{"formula": "gaseous HfF4(NCMe)", "case": "name: (acetonitrile)tetrafluorohafnium", "xc": "ωB97M-V//ωB97X-D3(BJ)", "nitrogen 2p content of the orbital containing the added electron in the rearranged negative ion [%]": 39, "carbon 2p content of the orbital containing the added electron in the rearranged negative ion [%]": 28, "hafnium 5d content of the orbital containing the added electron in the rearranged negative ion [%]": 9, "carbon 2s content of the orbital containing the added electron in the rearranged negative ion [%]": 8, "contribution from outside the free atoms' occupied shells to the added electron's orbital in the rearranged anion [%]": 8, "rms radius of the added electron's orbital after rearrangement of the anion [angstrom]": 1.7}
{"formula": "amorphous 2:1:2 indium-gallium-zinc oxide", "case": "O atom (neighbours Ga at 1.85 Å (which has 4 O), Ga at 1.85 Å (4 O), In at 2.31 Å (5 O); 2.44 Å from the defect) at an O vacancy (charge 0; the missing O was bonded to 2 In and 2 Ga; nearest metals In at 1.9 Å, Ga at 2.1 Å, Ga at 2.2 Å, In at 2.4 Å and Zn at 2.9 Å), broadening = 1 eV, energy calibrated to expt. ZnO peak", "xc": "r2SCAN with a full core hole", "remark": "such values missed their lab check; a learned potential made the glass; it may ionize in a larger cell", "X-ray absorption onset E_onset at the O K edge (0.25 Mb criterion) [eV]": 531.67, "spectral centroid Ec of the oxygen K-edge absorption in the range 528 to 548 eV [eV]": 538.69, "energy of the 1st of 4 peaks in the oxygen K-edge X-ray absorption spectrum [eV]": 533.2, "energy of the 2nd of 4 peaks in the O K-edge XANES [eV]": 536.2, "energy of the 3rd of 4 peaks in the O K-edge XAS spectrum [eV]": 543.3, "E_peak (O K-edge XAS, peak 4 of 4) [eV]": 546.4}
{"formula": "ditantalum nitride", "sg": "P-31m, #162", "case": "carbon trapped by the nitrogen vacancy, energetically most favorable N site", "xc": "r²SCAN", "remark": "not checked against measurements; the lowest interstitial has a host atom off its site, which may take a high barrier to reach; in the undisturbed crystal it would dissolve less, bind to vacancies more strongly and perhaps move faster", "common logarithm of the vacancy content per matrix atom that puts half of the C in C–vacancy complexes at 100 °C": -30.1, "common logarithm of the vacancy content per matrix atom that puts half of the C in C–vacancy complexes at 400 °C": -16.6, "common logarithm of the vacancy content per matrix atom that puts half of the C in C–vacancy complexes at 800 °C": -10.3}
{"formula": "monoclinic zirconia", "case": "zirconium-site platinum, charge +1, spin 1/2, about C1 symmetry, nucleus: Pt with 6 O at 1.93 to 2.10 Å, part of the defect, 1.93 Å from the atom with the most spin", "xc": "r2SCAN on HSE06 geometries", "remark": "transition-metal guests' couplings missed their lab check; much of the isotropic part may be the PAW potential's error; the orbital term is left out, and may be large; in a test radical the isotropic part was over 25% off the all-electron value", "¹⁹⁵Pt isotropic hyperfine constant [MHz]": -447}